Crystal & Symmetry & System & Method & Remark & Result \\
\hline
180° domain wall on the (010) plane of Pca2_1 Hf$_{0.944}$La$_{0.028}$Ta$_{0.028}$O$_2$ & - & no phase flip of the tetragonal pattern, polar layers coincident across the wall, a single random decoration of 216 lattice sites & r2SCAN on r2SCAN+rVV10 geometries & not checked against measurements; a layer may have turned towards the monoclinic phase & domain wall energy density 384 mJ/m² \\
solid Sc(C13H28N3)(C5H5)2 (C13H28N3 has SMILES CC(C)N=C([N-]C(C)C)N(C(C)C)C(C)C) & - & molecular solid in P21/c, primitive cell of 4 formula units, assumed to pack like the corresponding yttrium compound & rev-vdW-DF2 & this method missed its lab check on differences between like compounds; this functional's sublimation energies depend on the pseudopotentials & electronic energy change on sublimation (no vibrational terms) 143.1 kJ mol⁻¹; enthalpy of sublimation at 298 K, estimated as the static sublimation energy minus 2RT 138.2 kJ mol⁻¹; cohesive energy of the crystal relative to unrelaxed molecules 147.8 kJ mol⁻¹; molecular relaxation energy (gas-phase minimum minus isolated molecule at its crystal geometry) -4.6 kJ mol⁻¹ \\
the reaction CuO(Cp)* → CuO* + (Cp)* on Cu(111) & - & - & harmonic transition-state theory on RPBE//rev-vdW-DF2 & - & log10(k$_f$/s⁻¹) at 200 °C 4.3; log10(k$_f$/s⁻¹) at 300 °C 5.8; log10(k$_f$/s⁻¹) at 400 °C 6.8; log10 of the backward rate constant in site⁻¹ s⁻¹ at 300 °C and unit coverages 10.0 \\
non-crystalline In-Ga oxide of metal composition In:Ga = 2:1 & - & O atom (bonded to 2 In and 1 Ga; 2.02 Å from the defect) at interstitial H (charge -1; as a hydroxyl; nearest metals In at 2.8 Å, In at 2.9 Å, Ga at 2.9 Å, In at 3.0 Å and In at 3.1 Å) & r2SCAN & not checked against measurements; a learned potential made the glass; metals trap two of the electrons, and in HSE06 such forms are almost never as stable as charge +1; includes a lasting rearrangement of the glass; without the cell's charged background, about 0.2 eV higher per unit of positive charge; with the core hole its sign may differ & initial-state O 1s core-level binding energy shift relative to the O average in the defect-free film 0.69 eV; O 1s binding energy shift in the initial-state approximation, relative to the same atom without the defect 0.34 eV \\
non-crystalline Ga-Zn oxide of metal composition Ga:Zn = 1:2 & - & O atom (bonded to 4 Zn; 3.28 Å from the defect) at an O vacancy holding one H (charge -1; as H on metal; the missing O was bonded to 1 Ga and 2 Zn; nearest metals Zn at 1.5 Å, Ga at 1.6 Å, Zn at 1.9 Å, Ga at 3.2 Å and Zn at 3.2 Å) & LAK on r2SCAN geometries & such values missed their lab check; a learned potential made the glass; metals trap two of the electrons, and in HSE06 such forms are almost never as stable as charge +1 & oxygen-17 quadrupolar coupling C_Q 0.95 MHz \\
bare GaAs(110) & - & reaction PH3(g) → PH2* + H* (dissociative adsorption; PH2 goes to the Ga atom and H to the As atom) at two top atoms that face each other across a trough (bare Ga and bare As), in-plane supercell area 1.35 nm² & transition-state theory on r2SCAN+rVV10 & this method missed its lab check on barriers & log10 of the reaction rate per free site in s⁻¹ from the gas at 1 Torr and 400 °C 3.3; log10 of the reaction rate per free site in s⁻¹ from the gas at 1 Torr and 550 °C 3.2; log10 of the reaction rate per free site in s⁻¹ from the gas at 1 Torr and 700 °C 3.1; log10 k (s⁻¹) for barrier crossing from the adsorbed state, 400 °C 7.9; log10 k (s⁻¹) for barrier crossing from the adsorbed state, 550 °C 8.7; log10 k (s⁻¹) for barrier crossing from the adsorbed state, 700 °C 9.3 \\
bare RuO2(110) & - & etch step ClF3(g) → ClF (near the surface, with no covalent bond to it) + 2 F (each on 1 Ru) (ClF3 breaking its Cl-F bond), 1.18 nm² cell & rev-vdW-DF2//r2SCAN+rVV10 & not checked against measurements; its electronic state is in doubt; r2SCAN+rVV10's magnetism here may be an artefact & reaction energy from the separated reactants to the product -4.29 eV \\
MgZnO2 (Pmc21) with Nb on 12.5% of the Mg sites (2.6×10²¹ cm⁻³) & - & ordered alloy, periodic array of neutral dopants, at the undoped r2SCAN lattice, no spin-orbit coupling & LAK on r2SCAN geometries & not checked against measurements & Ē_d,maj − E$_V$ of the lowest Nb d level in the CB 3.23 eV; bottom of the lowest majority-spin Nb d level in the conduction band, above the valence band edge 3.20 eV; top of the lowest majority-spin Nb d level in the conduction band above the valence band edge 3.34 eV; lowest majority-spin Nb d-level occupancy in the CB 100 %; share on Nb of the lowest majority-spin Nb d level in the conduction band 79 % \\
α-cristobalite SiO2(101) with 4.9 single silanols per nm² & - & reaction O-B(OEt)2* + H2O → O-B(OH)(OEt)* + EtOH (co-reactant's ligand exchange; following O-H* + B(OEt)3 → O-B(OEt)2* + EtOH; the grafted B is bonded to one O of the surface), 1.63 nm² cell & r2SCAN+rVV10 & - & E$_{HOMO}$ − E$_{vac}$ of the slab before the reaction step -7.28 eV; E$_{LUMO}$ − E$_{vac}$ of the slab before reaction -1.29 eV; surface-normal dipole of the simulation cell at the TS minus that of the surface before reaction (positive outwards) 0.09 e Å \\
rutile GeO$_2$:F (P42/mnm) with F_O on 1.04% of O sites, 7.5×10²⁰ cm⁻³ & - & periodically doped with neutral impurities, r2SCAN cell parameters from before doping, excluding SOC & TASK on r2SCAN geometries & not checked against measurements & penetration of the Fermi level into the conduction band 0.825 eV \\
aqueous-phase Si–Si bond scission by water (aided by NH$_3$) in the Si(SiH$_3$)$_3$-SiH$_3$ cluster model of Si & - & extra explicit waters: 3, etchant: 1 M, mechanism: associative & ωB97M-V/SMD//B3LYP-D4 & this method missed its lab check; the change with temperature is unreliable & effective activation Gibbs energy at 80 °C (maximum rise above the lowest preceding minimum, reactants included) 120.4 kJ mol⁻¹; per-bond log10 TST rate (rate in s⁻¹) for 1 M etchant at T = 80 °C -4.9 \\
hydrogen-covered germanium (001) 2×1 surface & - & reaction SnH4(g) + H* → SnH3* + H2(g) (exchange with a surface group; the two bonds swap partners) at a surface Ge atom, in-plane supercell area 2.56 nm² & r2SCAN+rVV10 & not checked against measurements & ΔE$_{ads}$ before reaction (negative if bound) -0.25 eV; ΔE$_{rxn}$ from the separated reactants to the separated products -0.66 eV; E(adsorbed products) − E(separated reactants), before desorption -0.67 eV; desorption energy of the gas-phase product 0.01 eV \\
H interstitial in amorphous In-Ga-Sn-Zn-O with atomic ratio In:Ga:Sn:Zn = 2:1:1:2 & - & mean over 5 sites with 1 In + 1 Sn + 1 Zn around the hydroxyl's O & HSE06 & a learned potential made the glass; not checked against measurements & E$_m$,min for one proton hop to another O, q = +1 0.79 eV \\
an antiparallel bilayer of MgCl2 on PtSe2 in AbC CbA stacking & - & sites lettered from the bottom, anions in capitals, strained to a common lattice & rev-vdW-DF2 & not checked against measurements & electrostatic potential difference (vacuum above minus vacuum below) 111.1 mV \\
baddeleyite (zirconium oxide) & - & F-for-O substitution adjacent to an Y-for-Zr substitution, charge -1, spin 1/2, on the O site with 3 Zr at a mean 2.09 Å, about C1 symmetry, nucleus: Zr with 7 O at 2.05 to 2.30 Å, 3.31 Å from the atom with the most spin & HSE06 & not checked against measurements & quadrupolar coupling constant of ⁹¹Zr -21.6 MHz; asymmetry parameter η 0.34 \\
amorphous In$_2$O$_3$ (a-In$_2$O$_3$) & - & O atom (bonded to 4 In; 3.07 Å from the defect) at interstitial H (charge -1; as a hydroxyl; nearest metals In at 2.5 Å, In at 2.7 Å, In at 2.8 Å, In at 2.9 Å and In at 2.9 Å) & r2SCAN & not checked against measurements; a learned potential made the glass; it may ionize in a larger cell; metals trap two of the electrons, and in HSE06 such forms are almost never as stable as charge +1; includes a lasting rearrangement of the glass; without the cell's charged background, about 0.2 eV higher per unit of positive charge; with the core hole its sign may differ & initial-state O 1s core-level binding energy shift relative to the O average in the defect-free film 0.42 eV; O 1s binding energy shift in the initial-state approximation, relative to the same atom without the defect -0.04 eV \\
molybdenum disilicide (MoSi$_2$) & I4/mmm & cleavage along a (001) plane doped with Cr at Mo sites, C11b structure, Cr sheet of 2.44 nm⁻² or 1 per 4 primitive surface cells, uncharged cell, fracture plane between atomic layers spaced 1.33 Å, Si outermost on each face, relaxed cleaved surface carrying the Cr & r2SCAN & - & partial charge on chromium from Bader analysis 0.32 e; shortest chromium-silicon distance 2.477 Å; vertical position of Cr with respect to the outermost host atom (positive outward) -1.27 Å \\
W(CO)$_6$ adsorbed on the clean Al(111) surface & - & molecular adsorbate, areal density 0.91 nm⁻² & r2SCAN+rVV10 & at best metastable, as a reacted form is lower in r2SCAN+rVV10 & shortest non-bonded adsorbate O to surface Al distance 3.38 Å \\
non-crystalline Ga-Zn oxide of metal composition Ga:Zn = 2:1 & - & Ga atom (bonded to 6 O; to 5 O without the defect; 3.68 Å from the defect) at an O vacancy (charge +2; the missing O was bonded to 2 Ga and 1 Zn; nearest metals Zn at 1.7 Å, Ga at 2.2 Å, Ga at 2.6 Å, Ga at 3.1 Å and Zn at 3.1 Å) & r2SCAN & such values missed their lab check; a learned potential made the glass; includes a lasting rearrangement of the glass & ⁷¹Ga C_Q 26.0 MHz; electric field gradient asymmetry parameter 0.45 \\
SiH$_3$CH$_3$* → SiH$_2$CH$_3$* + H* on NiSi(111) (Ni/Si-terminated) with 1.9 nm⁻² of preadsorbed acetylacetonate & - & 1.54 nm² cell, acac: acetylacetonate & r2SCAN+rVV10//rev-vdW-DF2 & the same calculation in rev-vdW-DF2 missed its lab check on clean surfaces' barriers & intrinsic activation energy of the surface step, from the adsorbed reactant 0.21 eV; reverse barrier referenced to the products adsorbed separately 1.44 eV; transition-state energy relative to the gas-phase reactant -0.22 eV \\
Al+P co-substituted HfO$_2$ with the tetragonal P42/nmc structure (cation-site fractions: 9.38% Al, 9.38% P) & - & fully relaxed, single Hf$_{26}$Al$_3$P$_3$O$_{64}$ SQS & PBEsol & not checked against measurements; the tetragonal cell is distorted, and is tetragonal only on average; the cell is held, and may deform if free & ⟨ε$_∞$⟩ 4.79 \\
surface reaction HfBr(ads) → Hf(ads) + Br(ads) on Hf/N-terminated HfN(100) & - & - & harmonic transition-state theory on rev-vdW-DF2 & this method missed its lab check on barriers & log10(k$_f$/s⁻¹) at 200 °C 5.8; log10(k$_f$/s⁻¹) at 300 °C 6.9; log10(k$_f$/s⁻¹) at 400 °C 7.7; log10 of the backward rate constant in site⁻¹ s⁻¹ at 300 °C and unit coverages 11.5 \\
wurtzite AlN & P63mc & Mg on Al's site next to O on N's site, charge +1, spin 1/2, about Cs symmetry, nucleus: Al with 4 N at 1.87 to 1.91 Å, 1.91 Å from the atom with the most spin & DD-PBE0 on HSE06 geometries & - & quadrupole coupling constant C$_Q$(²⁷Al) 5.36 MHz; Voronoi spin population of the atom -0.001 electrons \\
H-covered Si(100)-p(2×1) with all dimers doubly occupied (one H per dimer Si) & - & Cl atom (bonded to Mo; Cl-Mo 2.25 Å; one of 2 alike) of intact adsorbed MoOCl4, surface coverage 0.85 nm⁻² & HSE06 ΔSCF on r2SCAN+rVV10 geometries & not checked against measurements; partly dissociated, with a bond stretched by over 18%; at best metastable, as a reacted form is lower; a bond of the surface opens; less sure, as electrons probably drifted into a level that the hole pulls down & ΔBE(Cl 2p3/2) vs. Cl bonded to Mo in MoOCl$_4$(g) -2.33 eV \\
gaseous IrCp(CNMe) & - & name: (cyclopentadienyl)(methyl isocyanide)iridium & binary-encounter-Bethe (BEB) theory on G0W0 levels//ωB97X-D3(BJ) & not checked against measurements; a ground state's spin is unsure & maximum total electron-impact ionization cross section 28.7 Å²; electron energy E$_{max}$ at peak ionization cross section 68 eV \\
ferroelectric orthorhombic (Pca2_1) Hf$_{0.5}$Zr$_{0.5}$O$_2$(001) sandwiched between RuAl(110) electrodes under short-circuit conditions & - & 8 cation planes thick, ordered alloy, CsCl-type RuAl strained to fit the film, abrupt single-domain model, polarization counted from cubic fluorite, with 1/2 O removed and 1/2 F added for each outermost cation at its top interface, polarized toward the top interface & LDA on r2SCAN+rVV10 geometries & not checked against measurements & n-type Schottky barrier shift at the top interface with respect to the stoichiometric case 0.52 eV \\
a bilayer of GaSe-type Ga2SSe (Se-Ga-Ga-S from the bottom) on ZrS2 sliding from AbC AbbA to AbC BccB stacking & - & sites lettered from the bottom, anions in capitals, strained to a common lattice & LDA & not checked against measurements; the LDA lacks long-range dispersion & interlayer binding energy (in AbC AbbA stacking) 11.75 meV/Å² \\
cubic SrTiO$_3$ (Pm-3m) with a 3.7% Hf fraction on the Ti sublattice (6.2×10²⁰ cm⁻³) & - & periodically doped with neutral impurities, r2SCAN cell parameters from before doping, excluding SOC & TASK on r2SCAN geometries & the same calculation in HSE06 missed its lab check; forms that distort the whole host were lower & calculated shift in bandgap energy from the undoped to the doped crystal (host-like band edges) 0.035 eV \\
chlorine-passivated Si$_{0.5}$Ge$_{0.5}$(100)-2×1 surface (one Cl on each dimer atom) & - & I atom (in H2ISi; bonded to Si) of reacted SiH2I2 (split into ClH2ISi (with Cl from the slab, with no bond to the surface) and I (on Ge)), surface coverage 0.82 nm⁻² & PBEsol ΔSCF on r2SCAN+rVV10 geometries & its lab check passed, but had no case like this; one random arrangement of the alloy; other products may be lower & I 3d5/2 core-level binding energy (CLBE, from the surface's pre-adsorption vacuum level, aligned to one measured peak) 625.70 eV \\
monoclinic HfO2 & P21/c & Be on Hf's site, charge -1, spin 1/2, about C1 symmetry & DD-PBE0 on HSE06 geometries & this charge is never the stable one & total beryllium spin population 0.00 electrons; total hafnium spin population -0.02 electrons; total oxygen spin population 1.02 electrons \\
reaction Si2H6* → 2 SiH3* on Si-terminated PtSi(011) (axes b < a < c) precovered with 15.8 Si per nm² & - & slab cell with a surface area of 1.58 nm² & rev-vdW-DF2 & this method missed its lab check on clean surfaces' barriers; the surface itself rearranges; the layer rearranges into a lower form than its reference; the search may have missed a lower arrangement of the layer & reverse barrier referenced to the products adsorbed separately 2.47 eV \\
wurtzite zinc(II) oxide & - & C-for-O substitution, net spin moment: 1 μB for charge +3, 0 μB for charge +2, metastable defect configuration for charge +3 & HISS & one charge is never the lowest (negative U); such values missed their lab check & photon energy of vertical emission on electron capture at charge +3, if radiative 0.76 eV; vertical excitation energy from the defect level to the CBM, initial charge state +2 3.06 eV; vertical PL energy, valence band hole captured by the defect at q = +2 0.40 eV; Franck-Condon photoionization energy for hole release from charge +3 2.70 eV \\